DFT results

According to ωB97X-D3(BJ), gaseous LuBr (name: lutetium monobromide) has a Lu-Br internuclear distance of 2.515 Å.
At the ωB97X-D3(BJ) level, gaseous LuBr2⁻ (singlet, anion of: lutetium dibromide) shows a lutetium–bromine distance (centre to ligand) of 2.620 Å and an angle between two Lu–Br bonds of 180 degrees.